HISS predicts that a Cu-for-Ti substitution in anatase titanium dioxide (net spin moment: 4 μB for charge +1, 3 μB for charge 0) (remark: the same atoms are lower as another defect; a real capture probably passes through an excited state; from an extrapolated curve; such barriers missed their lab check, and real ones can be far lower) has a classical electron capture barrier at charge +1 from the configuration coordinate diagram of 1.19 eV.
DD-r2SCAN predicts that vanadium (V, which isn't a vacancy) on Si's site in 3C-SiC (space group F-43m) (net spin 1 μB at charge 0 and 2 μB at charge -1) (remark: such barriers missed their lab check, and real ones can be far lower) has a classical electron capture barrier at charge 0 from the configuration coordinate diagram of 0.01 eV, a Marcus electron-capture barrier, q = 0 of 0.01 eV, a classical activation energy for hole capture at charge -1, from the CC diagram of 2.48 eV and a hole capture barrier from Marcus theory (initial charge state -1) of 2.14 eV.
HSE06 gives the vacancy-S pair (V(Ga)–S(O)) in beta-gallium(III) oxide (with the Ga site 4-coordinated by O (⟨d⟩ = 1.84 Å) and the O site 3-coordinated by Ga (⟨d⟩ = 1.87 Å), net spin moment 0 μ_B at q = +3, 1 μ_B at q = +2) (remark: it has rearranged away from the named sites; the same atoms are lower as another defect; one charge is never the lowest (negative U); one vibration describes it poorly; from an extrapolated curve; such barriers missed their lab check, and real ones can be far lower) a classical electron capture barrier at charge +3 from the configuration coordinate diagram of 0.10 eV and a Marcus electron-capture barrier, q = +3 of 0.10 eV.
HISS gives C on O's site next to a vacancy of O in monoclinic HfO2 (space group P21/c) (on the O site with 4 Hf neighbours at a mean 2.20 Å and the O site with 3 Hf neighbours at a mean 2.08 Å, net spin 0 μB at charge +2 and 1 μB at charge +1, in a metastable form at charge +2) (remark: one charge is never the lowest (negative U); a lower electronic state was found; the carrier changes its orbital on the way; one vibration describes it poorly; the host also self-traps holes; such barriers missed their lab check, and real ones can be far lower) a classical activation energy for hole capture at charge +1, from the CC diagram of 0.26 eV.